DFT results

r2SCAN+rVV10 gives the reaction N-H* + Ru(dmpd)2 → N-Ru(dmpd)* + Hdmpd (Ru(dmpd)2 = bis(2,4-dimethylpentadienyl)ruthenium) on OH/NH-covered β-Si3N4(0001), with 6.0 OH nm⁻² and 6.0 NH nm⁻² (1.50 nm² periodic slab model) (remark: the slab has a lower form) a final-state (FS) bond length of the new Ru–N bond of 2.27 Å.